Calculated properties

Compound  Case  Theory  log10(k_f/s⁻¹) at 200 °C  log10(k_f/s⁻¹) at 300 °C  log10(k_f/s⁻¹) at 400 °C
Ru(CH3C(O)CHC(CH2)O)(acac)(ads) → Ru(acac)(ads) + CH3C(O)CHC(CH2)O(ads) on Ru(10-11)  acac: acetylacetonate  harmonic transition-state theory on RPBE//rev-vdW-DF2  4.4  6.4  7.7